Computed values

At the r²SCAN level, an O atom (bonded to 2 In and 1 Ga at 1.87 to 2.13 Å) in amorphous InGaZnO_x (In/Ga/Zn molar ratio 3/2/1) (defect-free, melt-quenched sample 3) (remark: such values missed their lab check; a learned potential made the glass) shows a ¹⁷O quadrupolar coupling constant C_Q of 5.99 MHz and an electric-field-gradient (EFG) asymmetry η of 0.05.
At the RPBE//r2SCAN+rVV10 level, initially bare rutile GeO2(110), after replacing 0.9 O per nm² by S (simulation cell with a 1.07 nm² cross-section parallel to the surface) (remark: sensitive to the slab's thickness) shows a change in the vacuum level from the unmodified surface, with potentials aligned deep in the slab of 0.01 eV.